Computed values

| formula | case | theory | remark | result |
|---|---|---|---|---|
| α-cristobalite SiO2(101) with 4.9 single silanols per nm² | O atom (in H5HfO3Si; bonded to H and Hf; accepting an H bond from O; one of 2 alike) of the adsorbed product of the step Hf-O-H* + SiH3(NiPr2) → Hf-O-SiH3* + HNiPr2 (earlier: HfCl4 binds at O-H and loses Cl as HCl, then H2O replaces the grafted group's Cl with OH, releasing HCl (three times)), coverage 0.61 per nm² | PBEsol ΔSCF on r2SCAN+rVV10 geometries | its lab check passed, but had no case like this; the product may have lower forms | O 1s XPS binding energy referred to the vacuum level of the surface before adsorption and calibrated to a single measured peak 537.71 eV; O 1s BE shift from the substrate signal -0.23 eV |
| 0.25 ML O(hcp)/Ru(0001)-(2×2) | surface O atom (bonded to 2 Ru, and to Si of the adsorbate; 0.6 Å above the adsorbate-free surface's top heavy atom) beside reacted Si(nPr)Cl3 (split into C3H7ClSi (on O and Ru) and 2 × Cl (on Ru)), coverage 0.99 per nm² | r2SCAN ΔSCF on r2SCAN+rVV10 geometries | its lab check passed, but had no case like this; other products may be lower | O 1s core-level binding energy relative to EF (calibrated against one experimental peak) 529.94 eV |
| clean (-111) face of HfO2 in the monoclinic phase | surface O atom (bonded to 2 Hf, and to C of the adsorbate; level with the adsorbate-free surface's top heavy atom) beside intact adsorbed acetylacetone (enol), coverage 0.76 per nm² | r2SCAN ΔSCF on r2SCAN+rVV10 geometries | its lab check passed, but had no case like this; at best metastable, as a reacted form is lower | O 1s XPS binding energy referred to the vacuum level of the surface before adsorption and calibrated to a single measured peak 536.52 eV; O 1s BE shift from the substrate signal 1.04 eV; O 1s initial-state shift vs. the substrate line 0.35 eV; final-state contribution to the O 1s core-level shift relative to the substrate peak 0.69 eV |
| TiN(111) covered by 2/3 ML O + 1/3 ML OH, both on the N sites that continue the bulk lattice | surface O atom (bonded to 3 Ti; accepting an H bond from N; 0.1 Å below the adsorbate-free surface's top heavy atom) beside reacted NEt3 (turned into C6H16N (with H from the slab, with no bond to the surface)), coverage 1.08 per nm² | RPBE ΔSCF on r2SCAN+rVV10 geometries | its lab check passed, but had no case like this; an idealized termination; other products may be lower; the hole is probably overscreened in this small cell | O 1s core-level binding energy relative to EF (calibrated against one experimental peak) 530.34 eV |
| a-Al2O3 (7.2 OH/nm²) | surface O atom (bonded to 2 Al, and to Hf of the adsorbate; 1.3 Å below the adsorbate-free surface's top heavy atom) beside the adsorbed product of the step O-H* + HfCl4 → O-HfCl3* + HCl, coverage 0.90 per nm² | r2SCAN ΔSCF on r2SCAN+rVV10 geometries | its lab check passed, but had no case like this; one small patch, and a learned potential made the glass; the surface is metastable, as it has a lower form; the product may have lower forms | O 1s XPS binding energy referred to the vacuum level of the surface before adsorption and calibrated to a single measured peak 535.55 eV; O 1s BE shift from the substrate signal -0.48 eV; O 1s initial-state shift vs. the substrate line -0.19 eV; final-state contribution to the O 1s core-level shift relative to the substrate peak -0.29 eV |
| hydroxylated monoclinic ZrO2(-111), with 4.5 bridging OH per nm² | surface O atom (bonded to 2 H and Zr; donating an H bond to Cl; 0.9 Å above the adsorbate-free surface's top heavy atom) beside reacted HCl (split into Cl (on Zr) and H (on O)), coverage 0.75 per nm² | r2SCAN ΔSCF on r2SCAN+rVV10 geometries | its lab check passed, but had no case like this; other products may be lower | O 1s XPS binding energy referred to the vacuum level of the surface before adsorption and calibrated to a single measured peak 538.41 eV; O 1s BE shift from the substrate signal 3.75 eV; O 1s initial-state shift vs. the substrate line 1.75 eV; final-state contribution to the O 1s core-level shift relative to the substrate peak 2.00 eV |
| bare RuAl(110) | O atom (bonded to C) of intact adsorbed Co(CO)3(NO), coverage 1.00 per nm² | r2SCAN ΔSCF on r2SCAN+rVV10 geometries | its lab check passed, but had no case like this; at best metastable, as a reacted form is lower; a charge-transfer final state, so the main line may lie higher | O 1s core-level binding energy relative to EF (calibrated against one experimental peak) 532.45 eV |
| clean Al(111) surface | O atom (in CO; bonded to C) of the adsorbed product of the step Mo(CO)6 → Mo(CO)5* + CO*, coverage 0.91 per nm² | r2SCAN ΔSCF on r2SCAN+rVV10 geometries | its lab check passed, but had no case like this; the product may have lower forms | O 1s core-level binding energy relative to EF (calibrated against one experimental peak) 532.68 eV |
| stack of ZrO2 (monoclinic, (010) orientation) between TiN(001) electrodes with its oxygen content raised by 5.5 atoms/nm² | O atom (bonded to 1 Ti at 1.93 Å and 2 Zr at 2.04 to 2.17 Å; 1.9 Å into the monoclinic ZrO2(010) from the electrode's outer plane) in a stack | LAK ΔSCF on r2SCAN geometries | atoms' shifts narrowly missed their lab check; one small model of the interface; the oxide's binding energies are probably too high | O 1s core-level binding energy referenced to EF and calibrated against one experimental peak 530.07 eV |
| bare NiAl (110) substrate | O atom (bonded to H and C, and to Al of the surface; donating an H bond to O) of intact adsorbed hexafluoroacetylacetone (enol), coverage 1.08 per nm² | RPBE ΔSCF on r2SCAN+rVV10 geometries | its lab check passed, but had no case like this | O 1s core-level binding energy relative to EF (calibrated against one experimental peak) 533.13 eV |
| (0001)-oriented β-Si3N4 with surface concentrations of 6.0 × 10¹⁴ NH2/cm² and 6.0 × 10¹⁴ NH/cm² | O atom (bonded to N and Si of the surface) of reacted atomic O (turned into H2NO (with NH2 from the slab, on Si)), coverage 0.67 per nm² | HSE06 ΔSCF on r2SCAN+rVV10 geometries | its lab check passed, but had no case like this; other products may be lower | O 1s XPS binding energy referred to the vacuum level of the surface before adsorption and calibrated to a single measured peak 536.37 eV |
| GeO2/Ge(001) system with nitrogen incorporation | mean line of the regular O atoms inside the amorphous GeO2 in a stack | HSE06 ΔSCF | one small model of the interface | B.E. of the O 1s photoelectron line w.r.t. Ev of Ge, after calibration to one measured line 531.30 eV |